orthorhombic IrCuAl$_{2}$ [No. 67], $\mathrm{Pb_{Ir}}$ center, 25% Pb doping
functional: DFT-PBEsol
N(E) within ~0.4 eV of E$_{F}$: 0.307 states/eV per atom